Simulation summary

Crystal, Symmetry, System, Method, Remark, Result
orthorhombic hafnium oxide, Pca2₁, "Sr-for-Hf substitution neighboring a C-for-O substitution, charge -1, at a 3-fold site of O, C1 symmetry, local vibrational mode: the 2nd highest of 2, an asymmetric Hf-C-Hf stretch", HSE06 at r2SCAN's lattice, "its lab check passed, but had no case like this; may lie within the host's longitudinal optical band", harmonic vibrational wavenumber 808 1/cm
gas-phase reaction Sn(CH₃)₃Cl + HCl → Sn(CH₃)₂Cl₂ + CH₄, -, -, PW6B95-D3(BJ)//ωB97X-D3(BJ), -, H(products) − H(reactants) at 298 K -118.0 kJ mol⁻¹
surface-hydroxylated (0001) α-Al₂O₃ (areal density of bridging OH = 15.3 nm⁻²), -, "C atom (in a molecule with no bond to the surface; bonded to 3 C) of intact adsorbed benzaldehyde, coverage 0.73 per nm²", r2SCAN ΔSCF on r2SCAN+rVV10 geometries, "its lab check passed, but had no case like this; less sure, as electrons probably drifted into a level that the hole pulls down", "C 1s binding energy (referenced to the vacuum level of the adsorbate-free surface, calibrated to one measured line) 289.74 eV"
2×1-reconstructed Si(001) with all other surface sites terminated by H, -, "reaction F* + H* → HF(g) (recombinative desorption) at facing atoms of two dimer rows (Si-F and Ge-H), 2.36 nm² cell", rev-vdW-DF2//r2SCAN+rVV10, "r2SCAN+rVV10 missed its lab check on barriers; a state with two lone dangling bonds may have a lower, spin-polarized form", activation energy 2.61 eV; backward activation energy from the adsorbed product complex 0.06 eV; maximum rise in energy from any state to a later one on the full reaction and desorption profile 2.96 eV